Calculated properties

Q: What does DFT-HSE06 give for the (010) surface of Hf2NiGeSi (C2/m) (5.8 Å film)?
A: The calculated band gap is 0.00 eV.

Q: What does N12 give for the (100) MgSrZn surface (P4/nmm, #129) (9.0-Å-thick slab)?
A: The calculated band gap is 0.00 eV.

Task: estimate the DFT-HSE06 result for the (11-20) AuLaO surface (R-3m, #166) (6.1-Å-thick slab).
Answer: calculated band gap 1.31 eV

Q: What does r²SCAN+SOC give for BaCaZn (P4/nmm, #129)?
A: The calculated band gap is 0.00 eV.

Q: What does HSE12s give for the (100) B2CY surface (Pbam, #55) (13.4-Å-thick slab)?
A: The calculated band gap is 0.00 eV.

Q: What does SCAN0 give for ordered Ba0.5Ca0.5Y2O4 (F-43m, #216)?
A: The calculated band gap is 6.23 eV.

Task: estimate the DFT-HSE06 result for a freestanding sheet of O3PdTe (P21/m, #11) (1 ML).
Answer: calculated band gap 2.73 eV

Task: estimate the DFT-PBEsol result for Al5CuNiRu3 (Pm, #6).
Answer: calculated band gap 0.00 eV

Task: estimate the r²SCAN+SOC result for the (100) surface of BaCuSi (P4/nmm) (6.2 Å film).
Answer: calculated band gap 0.00 eV

Task: estimate the HSE06@PBE result for a freestanding sheet of ordered W0.5Mo0.5S0.5Se1.5 (Pm, #6) (number of layers: 2).
Answer: calculated band gap 1.60 eV

Q: What does rev-vdW-DF2 give for CuMoO4 (Cmcm, #63)?
A: The calculated band gap is 0.18 eV.

Task: estimate the DFT-HSE06 result for Ag2Au2BiSn (I4mm, #107).
Answer: calculated band gap 0.00 eV